Computed values

When monoclinic In<sub>4</sub>GaAsSb<sub>4</sub> (Cm, monoclinic) is calculated with MACE-MPA-0 (machine-learned potential), the Hill-averaged shear modulus G<sub>H</sub> is 19.14 GPa, the Young's modulus E in the Hill approximation is 50.04 GPa, the ν<sub>VRH</sub> is 0.307, the empirically estimated Vickers hardness is 2.891 GPa, the longitudinal wave velocity of the polycrystalline aggregate is 3.561 km/s and the polycrystalline shear wave velocity is 1.879 km/s.
When orthorhombic PbGe<sub>7</sub> (Amm2, orthorhombic) is calculated with DFT-PBE (remark: doubtful), the Hill-averaged shear modulus G<sub>H</sub> is 33.77 GPa, the Young's modulus E in the Hill approximation is 83.15 GPa, the ν<sub>VRH</sub> is 0.231, the longitudinal wave velocity of the polycrystalline aggregate is 4.131 km/s, the polycrystalline shear wave velocity is 2.443 km/s and the Debye temperature Θ<sub>D</sub> from the average sound velocity is 271.1 K.
When In2O2ClBr (Pmm2) is calculated with DFT (LDA), the Hill-averaged shear modulus G<sub>H</sub> is 23.51 GPa and the Young's modulus E in the Hill approximation is 58.85 GPa.
We ran MACE-MPA-0 (machine-learned potential) on full-Heusler Co<sub>2</sub>ZrGa and found that its Hill-averaged shear modulus G<sub>H</sub> is 75.53 GPa, its Young's modulus E in the Hill approximation is 198.2 GPa, its C<sub>11</sub> is 238.7 GPa, its C<sub>12</sub> is 144.8 GPa, its C<sub>44</sub> is 103.9 GPa and its ν<sub>VRH</sub> is 0.312.
We ran GFN1-xTB (tight binding) on orthorhombic ordered Ge<sub>0.25</sub>Si<sub>0.75</sub> (Cmcm, orthorhombic) and found that its Hill-averaged shear modulus G<sub>H</sub> is 42.38 GPa, its Young's modulus E in the Hill approximation is 108.2 GPa, its ν<sub>VRH</sub> is 0.276, its empirically estimated Vickers hardness is 6.400 GPa, its longitudinal wave velocity of the polycrystalline aggregate is 6.893 km/s and its polycrystalline shear wave velocity is 3.833 km/s.
When rhombohedral InAlAsBi (R3m, rhombohedral) is calculated with PBE+D3(BJ) (remark: doubtful), the Hill-averaged shear modulus G<sub>H</sub> is 22.83 GPa, the Young's modulus E in the Hill approximation is 59.17 GPa, the C<sub>11</sub> is 83.24 GPa, the C<sub>12</sub> is 35.30 GPa, the C<sub>13</sub> is 26.35 GPa and the C<sub>33</sub> is 91.67 GPa.
When monoclinic TaSi<sub>3</sub>C<sub>2</sub>Ge<sub>2</sub> (Cm, monoclinic) is calculated with PET-OMAD-S (machine-learned potential), the Hill-averaged shear modulus G<sub>H</sub> is 78.60 GPa, the Young's modulus E in the Hill approximation is 199.0 GPa, the ν<sub>VRH</sub> is 0.266, the longitudinal wave velocity of the polycrystalline aggregate is 6.223 km/s, the polycrystalline shear wave velocity is 3.514 km/s and the Debye temperature Θ<sub>D</sub> from the average sound velocity is 480.9 K.
We ran DFT-PBEsol on hexagonal Sn<sub>3</sub>P<sub>4</sub> (P6<sub>3</sub>/m, hexagonal) and found that its Hill-averaged shear modulus G<sub>H</sub> is 12.47 GPa, its Young's modulus E in the Hill approximation is 33.98 GPa, its C<sub>11</sub> is 55.26 GPa, its C<sub>12</sub> is 37.00 GPa, its C<sub>13</sub> is 26.52 GPa and its C<sub>33</sub> is 81.36 GPa.
When TaNbN2 (Imm2) is calculated with PET-MAD-S 1.6+D3(BJ) (machine-learned potential), the Hill-averaged shear modulus G<sub>H</sub> is 230.2 GPa, the Young's modulus E in the Hill approximation is 549.8 GPa, the ν<sub>VRH</sub> is 0.194, the longitudinal wave velocity of the polycrystalline aggregate is 7.204 km/s, the polycrystalline shear wave velocity is 4.439 km/s and the Debye temperature Θ<sub>D</sub> from the average sound velocity is 661.2 K.
We ran PET-MAD-S 1.6 (machine-learned potential) on YSc2InN4 (I4/mmm) and found that its Hill-averaged shear modulus G<sub>H</sub> is 122.5 GPa, its Young's modulus E in the Hill approximation is 299.9 GPa, its C<sub>11</sub> is 330.7 GPa, its C<sub>12</sub> is 92.59 GPa, its C<sub>13</sub> is 112.9 GPa and its C<sub>33</sub> is 336.5 GPa.
We ran PBE+D3(BJ) on 1T-hafnium diselenide and found that its Hill-averaged shear modulus G<sub>H</sub> is 26.93 GPa, its Young's modulus E in the Hill approximation is 64.89 GPa, its C<sub>11</sub> is 120.2 GPa, its C<sub>12</sub> is 23.43 GPa and its C<sub>13</sub> is 8.82 GPa.
We ran GFN1-xTB (tight binding) on 3R-tungsten diselenide (remark: doubtful: it relaxed to a cell whose proportions differ from the given one's by over 8%) and found that its Hill-averaged shear modulus G<sub>H</sub> is 39.49 GPa, its Young's modulus E in the Hill approximation is 95.29 GPa, its C<sub>11</sub> is 183.6 GPa, its C<sub>12</sub> is 25.10 GPa and its C<sub>13</sub> is 13.95 GPa. When WSe2 (P63/mmc) is measured, the Young's modulus is 258.6 GPa (monolayer).
When orthorhombic In<sub>2</sub>AlSb<sub>3</sub> (C222<sub>1</sub>, orthorhombic) is calculated with DFT-PBEsol, the Hill-averaged shear modulus G<sub>H</sub> is 23.36 GPa, the Young's modulus E in the Hill approximation is 59.98 GPa, the ν<sub>VRH</sub> is 0.284, the empirically estimated Vickers hardness is 3.527 GPa and the longitudinal wave velocity of the polycrystalline aggregate is 3.830 km/s.
When tetragonal Ag<sub>2</sub>AlGaTe<sub>4</sub> (I-4, tetragonal) is calculated with PET-OMAD-S+D3(BJ) (machine-learned potential), the Hill-averaged shear modulus G<sub>H</sub> is 16.15 GPa, the Young's modulus E in the Hill approximation is 43.96 GPa, the C<sub>11</sub> is 67.99 GPa, the C<sub>12</sub> is 46.86 GPa, the C<sub>13</sub> is 46.16 GPa and the C<sub>33</sub> is 61.26 GPa.
We ran SevenNet-0 (machine-learned potential) on tetragonal Sc<sub>2</sub>Se<sub>2</sub>Te (I-4m2, tetragonal) (remark: doubtful: the cell is unstable against strain in DFT) and found that its Hill-averaged shear modulus G<sub>H</sub> is 14.52 GPa, its Young's modulus E in the Hill approximation is 39.89 GPa, its C<sub>11</sub> is 76.43 GPa, its C<sub>12</sub> is 32.82 GPa, its C<sub>13</sub> is 41.81 GPa and its C<sub>33</sub> is 90.86 GPa.
We ran PET-MAD-S 1.6 (machine-learned potential) on rhombohedral BePbAs<sub>2</sub> (R3m, rhombohedral) and found that its Hill-averaged shear modulus G<sub>H</sub> is 34.38 GPa, its Young's modulus E in the Hill approximation is 85.87 GPa, its C<sub>11</sub> is 105.2 GPa, its C<sub>12</sub> is 29.80 GPa, its C<sub>13</sub> is 29.92 GPa and its C<sub>33</sub> is 124.4 GPa.